Calculated properties

PBEsol on rescaled r2SCAN geometries predicts that one additional S atom incorporated in an amorphous Ta$_{4}$N$_{5}$ matrix (in a single cell, at the maximum saddle of the easiest endless path, nearby N 1.60, Ta 2.45, Ta 2.47, Ta 2.66, Ta 2.92, Ta 3.12 Å, excluding zero-point vibrations) (remark: not checked against measurements; for H in metallic glasses such barriers are mostly above the measured ones; a learned potential made the glass) has an activation energy for permeation per atom relative to triplet S$_{2}$ gas of 2.26 eV.